First-principles data

Mg2Pd5Si (space group Pbam, #55) was studied in r²SCAN, where its R(450 nm) equals 58 %, its R(550 nm) equals 61 %, its R(633 nm) equals 67 % and its R(650 nm) equals 68 %.
Mn2Ru4GaGe (space group R-3m) was studied in r²SCAN, where its ħω_p equals 3.04 eV, its root mean square (RMS) electron velocity on the Fermi surface equals 2.91 ×10⁵ m/s, its product of electrical resistivity ρ and carrier mean free path λ equals 17.0 ×10⁻¹⁶ Ω m², its minimum plasma frequency equals 2.22 eV, its max. plasma freq. equals 3.38 eV and its ρλ product along the best axis equals 14.1 ×10⁻¹⁶ Ω m².
Within HSE, Rb3CuPd2F9 (space group C2/m, #12) is found to have a calculated smallest valence-to-conduction band separation at the same k-point of 3.13 eV.
Sr3As14 (space group P21/c, #14) was studied in r2SCAN+rVV10, where its average Bader volume per Sr atom equals 20.8 Å3 and its average Bader volume per As atom equals 27.2 Å3.
MnNiRhAl (space group F-43m, #216) was studied in r²SCAN, where its shortest Mn–Rh distance equals 2.56 Å and its shortest Ni–Al distance equals 2.56 Å.
C19H13NO (space group P-1) was studied in r2SCAN+rVV10 shifted to the HSE06 gap, where its threshold energy for direct absorption of 1 per micrometer equals 3.13 eV, its calculated absorption onset relative to the band gap equals 0.05 eV, its threshold energy for direct absorption of 10 per micrometer equals 3.29 eV, its linear absorption coefficient (direct transitions, 589 nm) equals 0.00 per μm and its ideal PCE at 0.5 μm absorber thickness (direct transitions only) equals 2.0 %.
La2MgAu4Ga3 (space group P-4m2, #115) was studied in r²SCAN, where its Mg NQCC (absolute value) equals 0.203 MHz and its position of the highest-frequency peak in the magnesium NQR spectrum equals 0.061 MHz.
Pt2SnBi3 (space group Pm, #6) was studied in r2SCAN+rVV10, where its C_abs/V of a small sphere in water (400–700 nm) equals 11 μm²/μm³ and its C_abs/V of a small sphere in water (700–1350 nm) equals 4.0 μm²/μm³.